Ru at the Σ11 (113)[1-10] symmetric tilt grain boundary in bcc Mo, one solute atom per 0.99 nm² | r2SCAN (remark: this method missed its lab check) | segregation energy from a substitutional site in bulk Mo (negative if bound) (most stable site): -1.11 eV